Calculated properties

According to rev-vdW-DF2, a single palladium solute atom on a substitutional site 4.6 Å below the (100) surface of molybdenum has a Pd z-coordinate relative to the top atoms of the clean slab (positive towards vacuum) of -4.62 angstrom, a Pd displacement from the ideal lattice site of 0.02 angstrom, a Pd–Mo nearest-neighbour distance of 2.77 angstrom, a QTAIM charge of Pd of -0.82 e and a maximum host-atom displacement of 0.08 angstrom.